Calculated properties

Compound  Symmetry  experiment  Method  Result
Sc4GaAsSe2  P2/m, no. 10  -  r2SCAN  mean Bader basin volume V_Bader of Sc 11.6 Å³; mean Bader basin volume V_Bader of Ga 29.7 Å³; mean Bader basin volume V_Bader of As 30.1 Å³; mean Bader basin volume V_Bader of Se 29.7 Å³
Cs4US5  I4, no. 79  -  r2SCAN+rVV10 shifted to the HSE06 gap  calculated onset–gap separation (E_onset − E_gap) 0.28 eV; photon energy at which the direct absorption coefficient reaches 10 μm⁻¹ 2.56 eV; direct contribution to the absorption coefficient at 589 nm 0.00 per μm; ideal solar cell efficiency for a 0.5 μm thick absorber with direct absorption only 9.6 %
EuZrSi3O9  P-6c2, no. 188  -  r2SCAN  Js 0.43 T
LiCu6Al  P-6m2, no. 187  -  r2SCAN  Al NQCC (absolute value) 0.728 MHz; highest Al NQR frequency 0.218 MHz
ZnGeN2  P2_1/c, no. 14  -  r2SCAN  me* (DOS) 0.20 m0; conduction band effective density of states Nc at 300 K 2.3e+18 cm⁻³; energy distance from the lowest conduction band to the next 2.64 eV; mh 1.7 m0; DOS effective mass m*_DOS (holes) 3.6 m0; effective density of states in the valence band at 300 K 1.7e+20 cm⁻³
CePd2Al2  P4/nmm, no. 129  -  r2SCAN  bulk resistivity times mean free path along the axis where the product is largest 32.9 ×10⁻¹⁶ Ω m²; spin polarisation of the current -6 %
Y3Si3O10F  P2_1/c, no. 14  -  r2SCAN  elastic stiffness C46 -16.1 GPa
SrReCl6  R-3, no. 148  -  r2SCAN+rVV10 shifted to the HSE06 gap  photon energy at which the direct absorption coefficient reaches 1 μm⁻¹ 3.02 eV; calculated onset–gap separation (E_onset − E_gap) 0.13 eV; photon energy at which the direct absorption coefficient reaches 10 μm⁻¹ 3.23 eV; direct contribution to the absorption coefficient at 589 nm 0.00 per μm; ideal solar cell efficiency for a 0.5 μm thick absorber with direct absorption only 3.2 %
Ta3Te2  I4/mmm, no. 139  -  r2SCAN+rVV10  Ta 5d PDOS at EF (states/eV/Ta atom) 0.57; Te 5s PDOS at EF (states/eV/Te atom) 0.014; Te 5p PDOS at EF (states/eV/Te atom) 0.17
La4FeSn8  Pmm2, no. 25  -  r2SCAN  mean Bader basin volume V_Bader of La 24.3 Å³; mean Bader basin volume V_Bader of Fe 16.4 Å³; mean Bader basin volume V_Bader of Sn 32.0 Å³
ErAsSe  Pnma  -  r2SCAN  K0 83 GPa
HfNbB2  Amm2, no. 38  -  r2SCAN  interband ε2 averaged over 800–2500 nm 14
V2WCr  P4/mmm, no. 123  -  r2SCAN  distance between the nearest vanadium and chromium atoms 2.58 angstrom; distance between the nearest vanadium and tungsten atoms 2.64 angstrom
Mn2P  P4/nmm, no. 129  Mn2P (hexagonal, P-62m): ordered moment = 1.68 μB (for Mn, 4.2 K, Mn II site)  r2SCAN  highest spin moment in any atom-centred sphere 3.45 Bohr magnetons
tetragonal BaC2  I4/mmm  density = 3.895 g/cm³ (tetragonal, X-ray)  r2SCAN  convex hull distance ΔE_hull 51 meV atom⁻¹; cohesive energy Ec 5.84 eV/atom; mass per unit volume 3.86 g/cm^3
Pt3In2Ga2  C2/m, no. 12  -  r2SCAN  ωp 6.18 eV; Fermi-surface rms average of vF 9.36 ×10⁵ m/s; figure of merit ρ0λ 12.7 ×10⁻¹⁶ Ω m²; ωp,min 4.29 eV; maximum plasma frequency 7.56 eV; resistivity–mean free path product along the best axis 8.49 ×10⁻¹⁶ Ω m²